Formula, Space group, Method, Result
LiAgAuTaO4, No. 13, "the study of doping limits (r2SCAN, against HSE06's band edges)", p-type Fermi level limit above Ev -0.59 eV; n-type pinning energy below the CBM 1.03 eV
BiSnNb2S4, No. 156, r2SCAN+rVV10, formation energy -0.91 eV per atom